Computed values

Crystal; Theory; Shortest distance across [Å]; Interface dipole [eV]
hexagonal Hf3Al3C5(0001)/orthorhombic SrZnO2(100) stack, fit 2; r²SCAN+rVV10; 1.70; 0.343
rhombohedral Sb(0001)/trigonal HfS2(0001) stack; r²SCAN+rVV10; 3.45; -1.18